Formula & Space group & Case & Functional & Remark & Highest zone-center phonon frequency [cm-1] & experiment \\
\hline
LaSc$_2$NO$_2$ & P-3m1 & - & DFT-PBEsol & without LO-TO splitting & 548 & - \\
thallous iodide (TlI) & Fm-3m & cell parameters taken from TlAt & optB88-vdW & without LO-TO splitting & 45 & unstrained TlI (CsCl type, Pm-3m): zone-centre TO phonon = 52 cm⁻¹ \\
TiV4W & F-43m & - & MACE-MPA-0 (machine-learned potential) & without LO-TO splitting & 196 & - \\
RbCd$_4$P$_2$As & R-3m & under biaxial strain of +1% in the (0001) plane & BEEF-vdW & without LO-TO splitting & 254 & - \\
Be$_2$Hg$_4$TeSe$_5$ & Cm & -4.5% (001) biaxial strain, out-of-plane dimension fixed & DFT-r2SCAN & without LO-TO splitting & 558 & - \\
GeSi$_{11}$ & P3m1 & - & DFT-r2SCAN & without LO-TO splitting & 509 & - \\
RhCu$_8$ & I4/mmm & - & GFN1-xTB (tight binding) & without LO-TO splitting & 154 & - \\
MgZrTiO5 & Cmc21 & at 4 GPa & DFT-r2SCAN & without LO-TO splitting & 774 & - \\
ZrNi$_2$P$_2$ & I4/mmm & - & CHGNet 0.3.0 (machine-learned potential) & without LO-TO splitting & 321 & - \\
L12 Ni$_3$Mn & Pm-3m & - & PET-OMat-S (machine-learned potential) & without LO-TO splitting & 287 & - \\
RbO$_2$Cl & Cmcm & - & DFT-PBEsol & without LO-TO splitting & 822 & - \\
Cu2In4SbPS4 & C222 & - & DFT-PBEsol & without LO-TO splitting & 315 & - \\